Calculated properties

Q: What does r2SCAN give for an O vacancy in amorphous InGaZnO4 of low density (4.75 g/cm³) (mean over samples) (remark: a learned potential made the glass; not checked against measurements)?
A: The minimax barrier for long-range diffusion starting at the lowest-energy site, charge state +2 is 1.53 eV.